{"compound": "α-Al2O3", "system": "Pt at the Al position (Pt_Al), overall spin moment 2 μB when the defect charge is -1, 1 μB when it is -2", "method": "DFT-r2SCAN", "remark": "one charge is never the lowest (negative U); this method missed its lab check", "(−1/−2) charge transition level above the VBM [eV]": 5.35, "(−1/−2) charge transition level below the CBM [eV]": 1.80}